Calculated properties

Within r2SCAN+rVV10, the reaction Ga-O + H2 → Ga-H + H-O of one molecule with one Ga-O bond in InGaZnO₄ in non-crystalline form (at one 1.86 Å bond picked as typical, with the attacked Ga bonded to 4 O, and the leaving O to 2 Ga, 1 Zn and 1 In at angles of 83°, 98° and 116° to the bond, with the molecule beside it, before it reacts) (remark: a learned potential made the glass) is found to have a Ga–O distance for the scissile bond (attacked to departing atom) of 1.86 angstrom, an internuclear distance r between the target gallium and the molecule's hydrogen atom that attacks it of 2.02 angstrom, a distance between the attacking H of the molecule and the transferred H of 0.76 angstrom and a d(O_leaving–H_transferred) of 2.60 angstrom.